Computed values

We ran PBE+D3(BJ) on MgSnO2 (No. 11) (-1% equibiaxial strain in (001)) and found that its mean electron mass is 0.62 electron masses.